Simulation summary

With HSE, we obtain for an O vacancy with added 2 F near the interface of Al2O3 on Ga-terminated GaAs(001) (0.1 Å into the amorphous Al2O3 from interface 1, the upper cation-terminated (001) face of GaAs against Al2O3) (remark: one site in one model; includes a wider rearrangement of the stack; a lower structure may be missing; not checked against measurements) a binding energy relative to 2 atomic F (positive if bound), E_F = 0 at the GaAs VBM of 7.10 eV, a binding energy vs. 2 free F atoms (bound if > 0), Fermi energy at the centre of the GaAs gap of 8.35 eV and a binding energy w.r.t. 2 gas-phase F atoms (positive when bound), Fermi level at the conduction band edge of GaAs of 9.60 eV.
With HSE, we obtain for missing O atom with 2 F atoms added, near the boundary of amorphous ZrO2 on amorphous SiO2 (distance from interface 1 into the amorphous ZrO2: 1.2 Å) (remark: one site in one model; the defect moves or rebonds away from this site; a lower structure may be missing; not checked against measurements) an E_b relative to 2 free F atoms (positive if bound), E_F at the VBM of a-ZrO2 of 2.99 eV and a total binding energy with respect to 2 isolated F atoms (positive = stable), Fermi level at the middle of the a-ZrO2 band gap of 8.06 eV.